With r2SCAN+rVV10, we obtain for Co₃CrO₈H₄ [P2₁2₁2₁] a net magnetic moment μ of 0.00 μ_B/atom.